the aqueous conversion of [MoOCl(OH)2(H2O)2] (distorted octahedral, doublet) to [MoOCl(OH)2(H2O)] (square pyramidal, doublet), balanced by liquid water
functional: PBE0-D3(BJ)/SMD//B3LYP-D4 with no outer waters
remark: not checked against measurements
standard Gibbs energy difference (products − reactants) at 25 °C: -1.5 kJ mol⁻¹

gallium zinc oxide (amorphous, 2 Ga per 1 Zn), O atom (bonded to 1 Ga and 3 Zn; 2.77 Å from the defect) at interstitial H (charge +1; as a hydroxyl; nearest metals Zn at 2.2 Å, Zn at 2.4 Å, Zn at 2.5 Å, Ga at 2.7 Å and Zn at 2.9 Å)
functional: DFT-r2SCAN
remark: such values missed their lab check; a learned potential made the glass
¹⁷O quadrupole coupling C_Q (eQV_zz/h): -4.02 MHz
η_Q: 0.42

(0001)-oriented fluorinated wurtzite ZnO with 5.6 × 10¹⁴ bridging F/cm², after replacement of 5.5 × 10¹⁴ O/cm² with 2 F per O atom, 1.08 nm² slab cell
functional: r²SCAN+rVV10
remark: the polar slab has an unscreened field
N_broken (back bonds, per cell): 0.0

AlN(10-10) terminated by Al–NH₂ and N–H groups (one per surface Al and N, respectively), reaction N-AlMe2* + NH2 → N-AlMe(CH2)* + NH3 (hydrogen abstraction by a radical; following N-H* + AlMe3 → N-AlMe2* + CH4; the grafted Al is bonded to one N and one NH2 of the surface), A_cell = 0.93 nm²
functional: transition-state theory on r²SCAN+rVV10
remark: not checked against measurements
log10(k/s⁻¹) from the adsorbed state at 300 °C: 10.6

reaction tmeda* → CH3N(CH2)CH2CH2N(CH3)CH3* + H* on Al/Co-terminated CoAl(110), tmeda: tetramethylethylenediamine
functional: optB88-vdW//rev-vdW-DF2
remark: not checked against measurements
reaction energy relative to isolated adsorbed species, without coadsorbate interactions: -0.19 eV

amorphous Ta2O5 with 4.7 OH per nm², reaction O-[C3H9Si]* + MoO2Cl2 → O-MoOCl2(O[C3H9Si])* at a full inhibitor layer of (dimethylamino)trimethylsilane (bound by SiMe3(NMe2) + H* → SiC3H9* + C2H7N; 3.9 per nm²), 1.27 nm² cell, gas at 10 Pa
functional: transition-state theory on optB88-vdW//r²SCAN+rVV10
remark: not checked against measurements; one patch of a glass that a learned potential made; the slab has a lower form; with estimated vibrations
Arrhenius activation energy of the reaction from the adsorbed state at 400 °C: 2.36 eV
log k (base 10, k in s⁻¹) for the surface reaction from the adsorbed state at 400 °C: -6.8
log10 k_r (reverse reaction, k_r in s⁻¹) at 400 °C: 1.4
log10(forward TOF / s⁻¹) at 400 °C, without the back reaction: -16.2

amorphous InGaZnO4, O atom (of a hydroxyl; neighbours Ga at 1.86 Å (which has 4 O), Zn at 2.04 Å (4 O), Zn at 2.48 Å (5 O); H at 0.985 Å; 0.99 Å from the defect) at interstitial H (charge +1; as a hydroxyl; nearest metals Zn at 2.3 Å, Ga at 2.5 Å, Zn at 2.6 Å, Ga at 2.7 Å and Zn at 3.4 Å)
functional: LAK ΔSCF on r²SCAN geometries
remark: a learned potential made the glass; without the cell's charged background, about 0.2 eV higher per unit of positive charge
O 1s chemical shift in binding energy, referenced to the average of all O sites in the defect-free film: 1.64 eV

otherwise H-covered Si(110), band of the torsion of SiH bonded to Si (mixed with the wag of H bonded to two Si; one mode per cell) at the reacting site after the step Si2H5* → SiH* + SiH4(g) (at two bonded surface atoms (Si-Si2H5 and Si-H)), 1.3 nm² cell
functional: rev-vdW-DF2
remark: not checked against measurements; the product may have lower forms; less sure, as it couples to atoms that were held
surface-normal component of the infrared intensity per cell: 0.0 km/mol

3C-carborundum, K(Si) center
functional: r²SCAN with HSE06 band edges
no-phonon line energy for hole trapping by the defect in charge state 0: 1.50 eV
E_rel (h⁺ capture at q = 0): 0.19 eV
mean phonon energy E_ph for capture of a hole by the 0 charge state: 85 meV
HR factor S, lower limit (h⁺ capture, charge state 0): 2.2
classical barrier ΔE_b for non-radiative hole capture in the 0 charge state: 2.33 eV
300 K emission peak width (FWHM) for capture of a VBM hole by the 0 charge state: 0.31 eV

amorphous Al₂O₃ with 7.2×10¹⁴ OH/cm², reaction O-H* + Ru(tmm)(CO)3 → O-Ru(CO)3(tmm·H)* (Ru(tmm)(CO)3 = tricarbonyl(trimethylenemethane)ruthenium) at a full inhibitor layer of (dimethylamino)trimethylsilane (bound by SiMe3(NMe2) + H* → SiC3H9* + C2H7N; 2.7 per nm²), 10 Pa gas pressure, 1.11 nm² cell
functional: transition-state theory on rev-vdW-DF2//r²SCAN+rVV10
remark: not checked against measurements; one patch of a glass that a learned potential made; the slab has a lower form; with estimated vibrations
Arrhenius activation energy of the reaction from the adsorbed state at 250 °C: 2.79 eV
log k (base 10, k in s⁻¹) for the surface reaction from the adsorbed state at 250 °C: -14.9
log10 k_r (reverse reaction, k_r in s⁻¹) at 250 °C: 6.3
log10(forward TOF / s⁻¹) at 250 °C, without the back reaction: -23.8

cubic strontium titanium trioxide, Ru(Sr) center
functional: DD-RSH-CAM
remark: a further charge may be stable
highest thermodynamically stable charge state: 4 e

elemental ruthenium in P6₃/mmc, (0001) cleavage through a layer of substitutional Ti on Ru sites, 3.95 Ti atoms/nm² (1 per 4 primitive surface cells), charge-neutral supercell, cleaved between atomic layers 2.13 Å apart
functional: DFT-r2SCAN
remark: this method missed its lab check
segregation energy per Ti atom from the bulk to the relaxed fracture surface (negative for an embrittler): -0.21 eV
relative change in relaxed cleavage energy compared with the pristine crystal: -2.4 %

substitutional Ti on the Hf site in freestanding 1T-HfSe₂ monolayer
functional: r²SCAN+rVV10+SOC
remark: such values missed their lab check
transition level (2+/0) above E_v: -0.95 eV
transition level (2+/0) below E_c: 1.74 eV
(+2/0) transition level referenced to vacuum: -6.67 eV
acceptor level (0/-) above E_v: 0.70 eV
acceptor level (0/-) below E_c: 0.08 eV
(0/-1) transition level referenced to vacuum: -5.01 eV

dissociative electron attachment to gas-phase SiH₂Cl₂ yielding SiH₂Cl⁻ + Cl
functional: PBE0-D3(BJ)//ωB97X-D3(BJ)
remark: not checked against measurements
E_th (thermochemical, 0 K): 2.86 eV

amorphous InGaZnO_x (In/Ga/Zn molar ratio 5/1/6), H on metal at an O vacancy holding one H (charge +1)
functional: DFT-r2SCAN
remark: such values missed their lab check, which had only other elements; a learned potential made the glass; some sites include a lasting rearrangement of the glass
²H nuclear quadrupole coupling constant C_Q (mean absolute value, 12 sites): 0.054 MHz
unsigned quadrupolar coupling C_Q of the ²H nucleus, lowest value among 12 sites: 0.035 MHz
maximum magnitude of the ²H quadrupolar coupling constant C_Q over 12 sites: 0.080 MHz
1σ width of the distribution of ²H quadrupolar coupling (C_Q) magnitudes over 12 sites: 0.013 MHz

2H-MoS2 in P63/mmc, Sn on S's site
functional: DFT-HSE06
emission bandwidth at 300 K for electron capture by a center of charge 0: 0.22 eV

α-cristobalite SiO2(101) with 4.9 single silanols per nm², Hf atom (in Cl2H2HfN; bonded to N and 2 Cl, and to 2 O of the surface) of the adsorbed product of the step O-HfCl3* + NH3 → O-HfCl2(NH2)* + HCl (earlier: HfCl4 binds at O-H and loses Cl as HCl), coverage 0.61 per nm²
functional: r²SCAN ΔSCF on r²SCAN+rVV10 geometries
remark: its lab check passed, but had no case like this; its calibration, in a metal, may not carry over; the product may have lower forms; less sure for a transition metal in a compound
binding energy E_b of the hafnium 4f7/2 level with respect to the vacuum level of the surface without adsorbates (calibrated to one measured line): 22.98 eV

indium gallium oxide (amorphous, 3 In per 1 Ga), O atom (bonded to 3 In; 3.35 Å from the defect) at an O vacancy holding two H (charge +2; as one H on metal and a hydroxyl; the missing O was bonded to 2 In and 2 Ga; nearest metals Ga at 2.0 Å, In at 2.2 Å, Ga at 2.2 Å, In at 2.7 Å and Ga at 3.4 Å)
functional: LAK on r²SCAN geometries
remark: such values missed their lab check; a learned potential made the glass
¹⁷O quadrupole coupling C_Q (eQV_zz/h): 2.97 MHz

amorphous TiO2 with 4.1 OH per nm², HfCl4 adsorbed on a full inhibitor layer of bis(dimethylamino)dimethylsilane (bound by SiMe2(NMe2)2 + H* → SiC4H12N* + C2H7N; 2.0 per nm²), less one molecule per cell,, 1.46 nm² cell, gas at 10 Pa
functional: transition-state theory on rev-vdW-DF2//r²SCAN+rVV10
remark: not checked against measurements; one patch of a glass that a learned potential made; with estimated vibrations
log10(equilibrium coverage) of the molecularly adsorbed species at 250 °C, as a fraction of sites and with reactions neglected: 0.0

Ge(100)-(2×1), with one Cl on each dimer atom, etch step (*Ge)GeCl3 + Cl(g) → *Ge• + GeCl4(g) (Cl• breaking the last Ge-Ge back bond; once the site has reacted with 2 Cl2), 1.28 nm² cell
functional: transition-state theory on HSE06-D3(BJ)//r²SCAN+rVV10
remark: this method missed its lab check on barriers; includes the strain of a crowded layer; semilocal DFT tends to lower or remove radicals' barriers; without the halogen atom's spin-orbit coupling
log10 of the reaction rate per free site (s⁻¹) from the gas at 1 Torr and 25 °C: 1.2
log10 of the reaction rate per free site (s⁻¹) from the gas at 1 Torr and 250 °C: 2.4
log10 of the reaction rate per free site (s⁻¹) from the gas at 1 Torr and 600 °C: 3.2

reaction [CeF(H₂O)₇]³⁺ + F⁻ ⇌ [CeF₂(H₂O)₆]²⁺ + H₂O in aqueous solution
functional: r²SCAN-D4/SMD//B3LYP-D4 with no outer waters
remark: the same calculation in ωB97M-V/SMD missed its lab check; the method's mean absolute error on like measurements is 8.8 log units
log10 K_assoc at T = 25 °C: 28.3

reaction AlH2(Cp)* → AlH2* + (Cp)* on Al-terminated γ-TiAl(110)
functional: optB88-vdW//rev-vdW-DF2
remark: the same calculation in rev-vdW-DF2 missed its lab check
apparent activation energy relative to the gas-phase reactant: -1.46 eV

oxygen vacancy near the a-Al₂O₃/a-SiO₂ interface, at a depth of 0.1 Å in amorphous SiO₂ from interface 2, with 1 Al and 1 Si nearest neighbors
functional: DFT-HSE06
remark: one site in one model
net spin magnetic moment in charge state +1: 1 Bohr magnetons
smallest Si-Al spacing across the vacancy for defect charge +1: 3.80 Å
maximum on-site spin moment from Hirshfeld partitioning, on Si, charge state +1: 0.67 Bohr magnetons

monoclinic hafnium(IV) oxide, W(Hf) center, net charge 0, spin quantum number 1, approx. C1 local symmetry
functional: DFT-HSE06
total hafnium spin population: 0.06 electrons
total oxygen spin population: 0.42 electrons
total tungsten spin population: 1.52 electrons